DFT results

At the r²SCAN+rVV10 level, a freestanding anatase (I41/amd) TiO₂ (101) slab with 4 cation layers (-2% in-plane biaxial strain, unpassivated) (remark: not checked against measurements) shows an in-plane stress along the cell's 3.70 Å edge (of the equally strained bulk crystal, positive if tensile) of -7.64 GPa, an in-plane stress perpendicular to the cell's 3.70 Å edge (of the equally strained bulk crystal, positive if tensile) of -4.35 GPa, an in-plane shear stress magnitude along the cell's 3.70 Å edge (of the equally strained bulk crystal) of 0.01 GPa, a surface stress along the cell's 3.70 Å edge (positive if tensile) of 2.24 N/m, a surface stress perpendicular to the cell's 3.70 Å edge (positive if tensile) of -0.86 N/m and a magnitude of the shear surface stress along the cell's 3.70 Å edge of 0.00 N/m.